Simulation summary

r2SCAN gives substitutional Si on Ni sites at the Σ11 (113)[1-10] symmetric tilt grain boundary of fluorite-type NiSi2 (substituting on the most compressed Ni site, one antisite atom per 0.72 nm²) (remark: not checked against measurements) an energy change on moving the solute from a substitutional site in bulk NiSi2 to the segregation site of 0.32 eV.